First-principles data

Compound; Space group; Theory; Field gradient Vzz (Cd) [×10²¹ V/m²]; Field gradient's asymmetry (Cd)
La2CdO4; C2/m, #12; r²SCAN; -25.7; 0.16